Simulation summary

[HISS] oxygen vacancy, amorphous InGaZnO4, 270 K/ps cooling, model 5 (168 atoms/cell) (remark: a learned potential made the glass; not checked against measurements; corrected for the glass's own relaxation): EC − ε(+2/0) with each charge state at its lowest-energy site = 0.61 eV